Simulation summary

Compound  Case  Functional  Remark  Result
H-terminated Si(100)-(2×1) (one H per dimer atom)  C atom (in C4H13N2Si; bonded to 3 H and N; one of 4 alike) of the adsorbed product of the step Si-H* + SiH(NMe2)3 → Si-SiH(NMe2)2* + HNMe2, at a coverage of 0.85/nm²  HSE06 ΔSCF on r2SCAN+rVV10 geometries  not checked against measurements; the product may have lower forms  shift in carbon 1s binding energy from that of carbon bonded to 3 H and N in tris(dimethylamino)silane vapour -1.06 eV
amorphous Al<sub>2</sub>O<sub>3</sub> surface with OH at an areal density of 7.2 nm⁻²  C atom (bonded to 3 H and C; one of 2 alike) of intact adsorbed HNEt2, at a coverage of 0.90/nm²  HSE06 ΔSCF on r2SCAN+rVV10 geometries  not checked against measurements; one small patch, and a learned potential made the glass; the surface is metastable, as it has a lower form  core-level C 1s binding-energy shift (relative to C bonded to 3 H and C in gaseous HNEt2) -0.14 eV
a-SiO<sub>2</sub> with CH<sub>3</sub> bonded to surface Si at 4.1 groups/nm²  C atom (in C5H8O2; bonded to 3 H and C; one of 2 alike) of reacted acetylacetone (enol) (turned into C6H11O2 (with CH3 from the slab, on Si)), at a coverage of 0.69/nm²  HSE06 ΔSCF on r2SCAN+rVV10 geometries  not checked against measurements; one small patch, and a learned potential made the glass; other products may be lower  C 1s binding energy shift relative to C bonded to 3 H and C in gas-phase Hacac (1.50 Å from its heavy neighbor) -1.09 eV
Ru(0001)-(2×2) with 0.25 ML of O in hcp sites  C atom (bonded to 3 C, and to 2 Ru of the surface) of intact adsorbed benzaldehyde, at a coverage of 0.99/nm²  RPBE ΔSCF on r2SCAN+rVV10 geometries  not checked against measurements; a bond of the surface opens  core-level C 1s binding-energy shift (relative to C bonded to 3 C in gaseous benzaldehyde, after adding the adsorbate-free surface's work function) -1.27 eV
clean Mo(110)  C atom (in C8H24N4Ta; bonded to 3 H and N; one of 8 alike) of reacted Ta(NMe2)5 (split into C8H24N4Ta (on Mo) and C2H6N (on Mo)), at a coverage of 0.89/nm²  r2SCAN ΔSCF on r2SCAN+rVV10 geometries  not checked against measurements; other products may be lower; the hole is probably overscreened in this small cell; a charge-transfer final state, so the main line may lie higher  C 1s core-level shift with respect to C bound to 3 H and N in gaseous PDMAT after adding the adsorbate-free surface's work function -0.19 eV; final-state (screening) part of the C 1s shift (relative to C bonded to 3 H and N in gaseous Ta(NMe2)5, after adding the adsorbate-free surface's work function) -1.52 eV
amorphous HfO<sub>2</sub> surface with OH at an areal density of 6.7 nm⁻²  C atom (bonded to 3 H and C; the higher in binding energy of 2 such) of intact adsorbed iPrOH, at a coverage of 0.84/nm²  PBEsol ΔSCF on r2SCAN+rVV10 geometries  not checked against measurements; one small patch, and a learned potential made the glass  core-level C 1s binding-energy shift (relative to C bonded to 3 H and C in gaseous iPrOH) -0.96 eV